Simulation summary

crystal & symmetry & case & functional & remark & result \\
\hline
single-atom F adsorbate on the Ru(0001) facet & - & - & RPBE//rev-vdW-DF2 & the same calculation in rev-vdW-DF2 missed its lab check & adsorption energy (negative if bound) -3.74 eV; formation energy (against HF(g) and H2(g)) -0.06 eV \\
hydroxylated monoclinic HfO2(-111) surface (2.3 terminal OH/nm², 2.3 bridging OH/nm²) & - & C atom (in C10H24MoN3; bonded to 3 H and C; 3.7 Å above the adsorbate-free surface's top heavy atom; one of 3 alike) of the adsorbed product of the step O-H* + Mo(NtBu)2(NMe2)2 → O-Mo(NtBu)2(NMe2)* + HNMe2, coverage = 0.76/nm2 & r2SCAN ΔSCF on r2SCAN+rVV10 geometries & not checked against measurements; the product may have lower forms & core-level C 1s binding-energy shift (relative to C bonded to 3 H and C in gaseous Mo(NtBu)2(NMe2)2) 0.28 eV; initial-state part of the C 1s shift (relative to C bonded to 3 H and C in gaseous Mo(NtBu)2(NMe2)2) 1.01 eV; final-state (screening) part of the C 1s shift (relative to C bonded to 3 H and C in gaseous Mo(NtBu)2(NMe2)2) -0.73 eV \\
Ge & - & divacancy (Vac(Ge)–Vac(Ge)), at the measured lattice, charge -2, spin 1, about C2h symmetry, nucleus: Ge with 4 Ge at 2.45 to 2.51 Å, 4.0 Å from the atom with the most spin, mean of 4 alike & PBEsol on HSE06 geometries & the ground state is unsure; probably depends on the cell's size & net spin on the atom (in its Voronoi cell) 0.023 electrons \\
Si0.5Ge0.5(100)-(2×1), with one H on each dimer atom & - & etch step (*GeH)(*Si)2SiH + H2O(g) → (*GeH)(*Si)SiH(OH) + *SiH (H2O breaking the Si-Si back bond), at the Si that starts bonded to H at 1.49, Si at 2.35, Si at 2.36 and Ge at 2.46 Å, whose 2.36 Å bond breaks, 1.22 nm² cell & rev-vdW-DF2//r2SCAN+rVV10 & not checked against measurements; one random arrangement of the alloy & adsorption energy before reaction (negative if bound) -0.22 eV; reaction energy (from the separated reactants to the product) -0.12 eV; reaction energy (from the separated reactants to the product, at the best site found) -0.16 eV \\
gas-phase reaction SnMe3(NMe2) → SnMe2(NMe2) + Me & - & - & a collision-limit estimate on PBE0-D3(BJ) & not checked against measurements & log10 of an upper bound on the high-pressure rate constant in s⁻¹ (200 °C) -11.0; log10 of an upper bound on the high-pressure rate constant in s⁻¹ (300 °C) -5.9; log10 of an upper bound on the high-pressure rate constant in s⁻¹ (400 °C) -2.3 \\
amorphous oxide with a metal composition of In:Ga:Zn = 1:1:4 & - & Zn atom (bonded to 4 O; 3.52 Å from the defect) at interstitial H (charge -1; as a hydroxyl; nearest metals Zn at 2.4 Å, Zn at 2.6 Å, Zn at 2.6 Å, Ga at 2.7 Å and In at 2.7 Å) & LAK on r2SCAN geometries & such values missed their lab check; a learned potential made the glass; the structure isn't a minimum in HSE06; it may ionize in a larger cell; metals trap two of the electrons, and in HSE06 such forms are almost never as stable as charge +1 & quadrupole coupling C_Q of ⁶⁷Zn 13.4 MHz \\
amorphous In-Zn oxide (In:Zn = 5:1) & - & In atom (bonded to 6 O; 3.54 Å from the defect) at an O vacancy (charge +2; the missing O was bonded to 4 In; nearest metals In at 2.1 Å, In at 2.2 Å, In at 2.3 Å, In at 2.3 Å and In at 3.4 Å) & r2SCAN & such values missed their lab check, which had only other elements; a learned potential made the glass; includes a lasting rearrangement of the glass & quadrupole coupling C_Q of ¹¹⁵In 170 MHz; field-gradient asymmetry η 0.71 \\
monoclinic HfZrO4 & #7 & diffusion of interstitial Ge, an ordered alloy, path: the lowest for long-range travel along one line, charge +4 & r2SCAN & not checked against measurements & migration barrier 2.42 eV \\
amorphous SiO2 with 4.1 OH/nm² & - & reaction O-H* + Si(nBu)(OH)3 → O-Si(nBu)(OH)2* + H2O (Si(nBu)(OH)3 = butyltrihydroxysilane), 1.45 nm² supercell, gas pressure 10 Pa & transition-state theory on ωB97M-V//r2SCAN+rVV10 & r2SCAN+rVV10 missed its lab check on sticking probabilities; one patch of a glass that a learned potential made; the slab has a lower form; with estimated vibrations & log10 of the rate constant of the reaction from the adsorbed state in s⁻¹ (250 °C) 0.4 \\
amorphous Si3N4 with 4.3 NH2 and 4.3 NH per nm² & - & TiI4 adsorbed, 1.16 nm² cell & transition-state theory on ωB97M-V//r2SCAN+rVV10 & not checked against measurements; one patch of a glass that a learned potential made; the slab has a lower form & Arrhenius activation energy of molecular desorption (250 °C) 1.40 eV; log10 of the rate constant of molecular desorption in s⁻¹ (150 °C) 1.1; log10 of the rate constant of molecular desorption in s⁻¹ (250 °C) 4.4; log10 of the rate constant of molecular desorption in s⁻¹ (350 °C) 6.5; log10 of the rate constant of molecular desorption in s⁻¹ (450 °C) 8.1 \\
gas-phase dissociative electron attachment e⁻ + SnCl(OEt) → SnCl⁻ + OEt & - & - & r2SCAN-D4//ωB97X-D3(BJ) & not checked against measurements; a structure keeps a stray imaginary mode & thermochemical threshold energy at 0 K 1.84 eV \\
gaseous NbBr3 & - & name: niobium tribromide & ωB97M-V//ωB97X-D3(BJ) & - & Nb 4d share of the extra electron's orbital in the relaxed anion 82 %; Br 4p share of the extra electron's orbital in the relaxed anion 14 %; share of the extra electron's orbital in the relaxed anion that lies outside the free atoms' occupied shells 4 %; root-mean-square radius of the extra electron's orbital in the relaxed anion 1.6 Å \\
surface reaction Rh(CH3CH(CH2)CH3)(CO)2(ads) + H(ads) → Rh(CO)2(ads) + CH3CH(CH3)CH3(ads) on Al/Rh-terminated RhAl(110) & - & - & r2SCAN+rVV10//rev-vdW-DF2 & the same calculation in rev-vdW-DF2 missed its lab check & activation barrier from the separately adsorbed reactants 0.70 eV \\
H⁻ formation from gaseous HCHO by electron-induced ion-pair dissociation, leaving HCO⁺ & - & - & B2GP-PLYP-D3(BJ)//ωB97X-D3(BJ) & not checked against measurements & thermochemical threshold energy at 0 K 11.30 eV \\
amorphous In-Ga-Zn oxide (In:Ga:Zn = 4:2:3) & - & In atom (bonded to 6 O; 2.58 Å from the defect) at an O vacancy holding two H (charge +2; as one H on metal and a hydroxyl; the missing O was bonded to 3 In and 1 Zn; nearest metals In at 2.0 Å, Zn at 2.1 Å, In at 2.3 Å, In at 2.7 Å and Ga at 3.1 Å) & r2SCAN & such values missed their lab check, which had only other elements; a learned potential made the glass & quadrupole coupling C_Q of ¹¹⁵In 274 MHz; field-gradient asymmetry η 0.42 \\
hexagonal VN & #187 & Ru substitutional on N (Ru(N)) & r2SCAN & not checked against measurements & solution energy (against bulk Ru and N2) 9.81 eV \\
amorphous InGaZnO4 & - & Ga atom (with a share of the trapped electrons; neighbours O at 1.89, 1.93 and 1.93 Å; nearest metal In at 2.64 Å; 3.13 Å from the defect) at interstitial H (charge -1; as a hydroxyl; nearest metals Ga at 2.4 Å, Zn at 2.6 Å, In at 2.8 Å, Ga at 3.1 Å and Zn at 3.3 Å) & r2SCAN ΔSCF & not checked against measurements; a learned potential made the glass; metals trap two of the electrons, and in HSE06 such forms are almost never as stable as charge +1; includes a lasting rearrangement of the glass; without the cell's charged background, about 0.2 eV higher per unit of positive charge & core-level Ga 2p binding-energy shift (relative to its element's mean in the defect-free film) -0.16 eV \\
wurtzite GaN doped with 25% La on the cation sites & - & stress-free, single Ga36La12N48 special quasirandom structure, lowest-barrier path found without constraints for polarization reversal in 48 formula units & r2SCAN & not checked against measurements & switching barrier 50.4 meV per formula unit \\
perovskite-type SrTiO3/BaTiO3 superlattice with (110) interfaces & - & 2 and 2 cation planes in turn, stress-free, space group Pc, pseudocubic axes a ≤ b & LDA & the same calculation in PBEsol on the r2SCAN+rVV10 structure missed its lab check & optical permittivity along a 6.32; optical permittivity along b 6.32; optical permittivity along c 6.39 \\
Cu substituting for Al at the coincidence interface of Al-terminated θ-CuAl2(001) with Ti(0001) & - & area per antisite 1.08 nm², commensurate at 3:15 surface cells, twist angle of 15°, in-plane strains of 0.1% and -3.6% in Ti & r2SCAN & not checked against measurements; an idealized interface, with no sites tried inside the Ti; the partner has distorted; may not be fully relaxed; the host has moments that may be an artifact; the interface was relaxed in a higher electronic state; the conductor would break within itself first & free-surface segregation energy from a substitutional site in bulk CuAl2 (negative if bound) (antisite atom on the CuAl2 fracture surface) -0.24 eV \\
Br-adsorbed Al(110) (θ = 1.1 Br/nm², initially adsorbate-free surface) & - & removal of one surface atom as AlBr(g), 0.90 nm² supercell & r2SCAN+rVV10 & not checked against measurements; an upper bound & removal energy (at the easiest site found, with any ligands taken from the surface) 2.62 eV \\
gas-phase reaction e + TiI4 → TiI3 + I⁺ + 2e & - & - & ωB97M-V//ωB97X-D3(BJ) & not checked against measurements; unsure, as CCSD(T) disagrees; includes a large, rough spin-orbit shift & thermochemical threshold energy at 0 K 12.36 eV \\
polar o-Hf0.5Zr0.5O2 with 6.25% of the cations replaced by Si & - & (111) thin film, in-plane biaxial strain -2%, one Hf15Zr15Si2O64 quasirandom supercell, homogeneous ferroelectric switching along the polar/spacer layer-exchange path & r2SCAN & not checked against measurements & switching barrier 11.3 meV per formula unit; energy of the reversed state relative to the start, with the dopants left in place -0.8 meV per formula unit; spontaneous polarization (half the charge switched along c) 37.9 μC/cm² \\
alpha-Al2O3 & #167 & P interstitial defect (P(i)) & G0W0 from r2SCAN + r2SCAN relaxation energies & a lower state may be missing; not converged with the cell's size; an unsure finite-size correction; the host's gap may be too narrow; not checked against measurements & transition level above valence band (+5/+4) 2.33 eV; transition level above valence band (+4/+3) 2.66 eV \\
self-standing TiO2(111) film of 3 cationic layers derived from the bulk brookite structure & - & orientation given in the axes of a 9.2 × 5.4 × 5.1 Å cell, both faces clean & LDA on r2SCAN+rVV10 geometries & not checked against measurements & surface energy (mean of both faces) 1.10 J/m2; magnitude of the difference between its faces' vacuum levels 0.00 eV \\
Y_Zr–V_O pair at the 180° (010) DW in polar o-phase ZrO2 (Pca2_1) & - & opposite sign of tetragonal distortion in the two domains, no polar-layer offset, local Pbca structure, defect of charge +1 at fractional coordinates (0, 0, 0) and (-0.25, -0.25, -0.25) of the paraelectric parent, 3-coordinated oxygen site, wall area 54 Å² per defect, oxygen crosses the cation plane as the wall moves & LDA on r2SCAN+rVV10 geometries & not checked against measurements & barrier for the same area of wall without the defect 0.690 eV \\
reaction Ti(N(CH3)2)3(Cp)* → Ti(N(CH3)2)2(Cp)* + N(CH3)2* on Al-terminated Al3Ti(110) & - & - & RPBE//rev-vdW-DF2 & the reactant is unbound in this method, so this means little & activation barrier from the adsorbed reactant 0.92 eV \\
CoSi2 & Fm-3m & interstitial V & r2SCAN & - & relaxation volume (192-site supercell) 8.8 Å³; distance from the defect atom to the nearest Si atom 2.44 Å; Bader charge of the V defect atom 0.97 e \\
H loss from adsorbed SiH3N(C(CH3)(NCH(CH3)2))(CH(CH3)2) to give SiH2N(C(CH3)(NCH(CH3)2))(CH(CH3)2)* and H* on the Si termination of NiSi2(111) & - & - & r2SCAN+rVV10//rev-vdW-DF2 & not checked against measurements & reaction energy (each species adsorbed separately) -1.43 eV \\
the gas-phase dissociation CBrI → CBr + I & - & - & B2GP-PLYP-D3(BJ)//ωB97X-D3(BJ) & not checked against measurements & bond dissociation energy at 0 K 1.99 eV \\
an extra In atom in amorphous SiO2 with one OH group to six Si & - & charge +1, Fermi level at mid-gap, mean over cells' lowest sites & PBEsol on r2SCAN geometries & not checked against measurements; the glass is a bond-switching model & solution energy (against bulk In) 0.27 eV; solution energy (against a free In atom) -2.46 eV \\
a-SiBCN (8 at.% H, Si28B24N54C8H10 supercell) & - & one CO molecule, at the bottleneck of one simulation cell, in a ring of 3 Si, 4 B, 1 C and 6 N atoms, centered 1.56 Å from the nearest atom of the unperturbed glass, shortest contact O–H 1.86 Å & transition-state theory on r2SCAN+rVV10 & not checked against measurements; the glass is a bond-switching model; for the intact gas, which may also react with the glass; uncertain by an order of magnitude or more; a real film may be far more permeable & log10 of the permeability in mol/(m s Pa) (that cell's, dilute gas, 200 °C) -34.4; log10 of the permeability in mol/(m s Pa) (that cell's, dilute gas, 400 °C) -28.9 \\